ZrSnO4 (P2/c) by PBE → average distance from the Sn site to its 6 nearest neighbors 2.101 Å
ordered Hf₀.₆Zr₀.₄N (C2/m), -2.4% uniaxial deformation along [001], cell otherwise fixed by SevenNet-0 (machine-learned potential) → energy difference ΔE with respect to the unstrained lattice 10.23 meV/atom, stress along the uniaxial loading direction (positive for tension) -12.08 GPa
titanium nitride fluoride (F-43m) by GW (G0W0 from LDA) → computed band gap E_g 2.66 eV
Sc₂InBN₄ (P3m1), P = 8 GPa by PBEsol → unit-cell parameter a 3.312 Å, cell parameter along the c axis 10.19 Å, density 4.660 g cm⁻³, average nearest-neighbour interatomic distance 1.876 Å, average distance from the In site to its 4 nearest neighbors 2.095 Å
BeZnS₂ (P3m1), +3% (0001) biaxial strain by MACE-MPA-0 (machine-learned potential) → energy difference ΔE with respect to the unstrained lattice 15.12 meV/atom, mean in-plane normal stress in the tension-positive convention 4.482 GPa
VFeIrGe (F-43m), using the VFeCoGe cell parameters by PBE → computed band gap E_g 0.00 eV
HfTaC₂ (Pm) by PBE → volume 11.8 A^3/atom
Au₆Cr₂O₈BrCl (P4mm) by PBE0 → computed band gap E_g 0.00 eV